Formula; Case; Method; Remark; Zr 3d5/2 BE (vs. E_vac of the adsorbate-free surface, one-point calibration to experiment) [eV]
hydroxylated m-ZrO₂(001) at a bridging OH coverage of 7.5 nm⁻²; "surface Zr atom (bonded to 7 O, and to N of the adsorbate; 1.4 Å below the adsorbate-free surface's top heavy atom) beside the adsorbed product of the step O-H* + Ta(NMe2)5 → O-Ta(NMe2)4* + HNMe2, θ = 0.93 nm⁻²"; PBEsol ΔSCF on r2SCAN+rVV10 geometries; "its lab check passed, but had no case like this; its calibration, in a metal, may not carry over; the product may have lower forms; less sure for a transition metal in a compound"; 186.22